compound	space group	case	method	remark	defect formation energy [eV]
BaO₈TiV₂	C2/m	neutral antisite vanadium on the Ti sublattice, 48-atom supercell, elemental reference states	HSE06	doubtful: it includes the strain energy of another functional's geometry	2.1
CuIn₅Se₈	C2	point defect v_{In}⁰ (site 2 of 4), 28-atom supercell, elemental reference states	WC	doubtful: it includes the strain energy of another functional's geometry	3.2
AlB₄Ti₃	Pmmm	point defect v_{Ti}⁰ (12-fold site), 32-atom supercell, elemental reference states	r2SCAN+rVV10	-	5.5
Hf₂Sc₂Zr	R3̄m	point defect Hfᵢ⁰, 35-atom supercell, elemental reference states	r²SCAN	doubtful: a label or description may not fit the structure that was computed	2.4
AuPd₂Si₄	R3̄m	point defect v_{Pd}⁰, 28-atom supercell, elemental reference states	AM05	doubtful: it includes the strain energy of another functional's geometry	2.1
IrO₄Rb₄	I4/m	point defect v_{O}⁰, 36-atom supercell, elemental reference states	r²SCAN	not the ground state; doubtful	4.0
Cd₅STe₅Zn	Pmm2	point defect Cdᵢ⁰, 24-atom supercell, elemental reference states	HSE06	doubtful: it includes the strain energy of another functional's geometry	2.3
AlCo₂Zr₂	P4/mbm	point defect Al_{Zr}⁰, 30-atom supercell, elemental reference states	r²SCAN	-	0.8
calcium squarate	I4₁/amd	point defect v_{O}⁰, 36-atom supercell, elemental reference states	LDA	doubtful: it includes the strain energy of another functional's geometry	5.0
Ba2NiTe4O10Cl2	P-1	neutral Te vacancy (3-fold site), 38-atom cell, from the pure elements	r²SCAN	-	6.5
CoIrO₆Pb	P312	point defect Pbᵢ⁰, 27-atom supercell, elemental reference states	r²SCAN	-	0.0
Al₃As₄Ga	P3m1	point defect v_{Al}⁰ (site 1 of 6), 64-atom supercell, elemental reference states	HSE06	doubtful: it includes the strain energy of another functional's geometry	4.7
Li2PdBr6	P-31m	neutral H interstitial, 27-atom cell, from the pure elements	r2SCAN+D3(BJ)	doubtful	0.3
AlCuRh₁₄	P4/mmm	point defect Cu_{Rh}⁰ (site 2 of 5), 32-atom supercell, elemental reference states	GGA-PBEsol	-	0.6
K3ScCl6	R-3	neutral Sc-on-K antisite (site 1 of 2), 30-atom cell, from the pure elements	r²SCAN	-	2.1
HgMg₃S₄	Cmmm	point defect v_{S}⁰ (next to 1 Hg and 5 Mg), 32-atom supercell, elemental reference states	GGA-PBEsol	-	1.6
As₅Ga₈Sb₃	Pmm2	point defect v_{As}⁰ (site 3 of 4), 32-atom supercell, elemental reference states	PET-OMat-S (machine-learned potential)	doubtful	2.9
cesium hexachloroantimonate	R3̄	point defect v_{Cl}⁰, 32-atom supercell, elemental reference states	GGA-PBEsol	-	1.3
C₃Ru₂Ti₅	R3̄m	point defect v_{C}⁰ (site 1 of 2), 40-atom supercell, elemental reference states	GGA-PBEsol	-	1.6
AsBiNiO₅	P1̄	point defect v_{Bi}⁰, 32-atom supercell, elemental reference states	r2SCAN+rVV10	-	5.6
Nb3Mn8Ir	P3m1	neutral Nb-on-Mn antisite (site 1 of 4), 36-atom cell, from the pure elements	SOGGA	doubtful: it includes the strain energy of another functional's geometry	1.1
K₂ScTe₄Y	P2/m	point defect v_{Y}⁰, 32-atom supercell, elemental reference states	GGA-PBEsol	doubtful	6.3
GaMg₂Rh	P6₃/mmc	point defect Rh_{Mg}⁰, 32-atom supercell, elemental reference states	MS-B86bl	doubtful: it includes the strain energy of another functional's geometry	-0.6
Cd₅Hg₂S₆Se	Imm2	point defect Cd_{Hg}⁰ (next to 4 S), 28-atom supercell, elemental reference states	GGA-PBEsol	-	-0.9
Zr	Fm-3m	neutral B interstitial, 27-atom cell, from the pure elements	GGA-PBEsol	-	-0.4
AlSi₂Sr	P3̄m1	point defect v_{Al}⁰, 32-atom supercell, elemental reference states	PET-OMAD-S (machine-learned potential)	-	2.5
AgMg₂Ni	P4/mmm	point defect Ag_{Ni}⁰, 32-atom supercell, elemental reference states	GGA-PBEsol	-	-0.1
alpha-OsP4	P21/c	neutral Li interstitial, 30-atom cell, P-rich	r2SCAN+rVV10	-	1.3
MnSe₄SnZn	Imma	point defect Seᵢ⁰, 28-atom supercell, elemental reference states	GGA-PBEsol	-	1.5
GaPdY₂	Fm3̄m	point defect v_{Pd}⁰, 32-atom supercell, elemental reference states	GGA-PBEsol	-	2.0
WMoSTe3	P3m1	neutral S-on-Te antisite (site 6 of 6), 48-atom cell, from the pure elements	HSE06	doubtful: it includes the strain energy of another functional's geometry	-0.9
MoNb₁₄Rh	P4/mmm	point defect v_{Nb}⁰ (site 1 of 5), 32-atom supercell, elemental reference states	AM05	doubtful: it includes the strain energy of another functional's geometry	3.5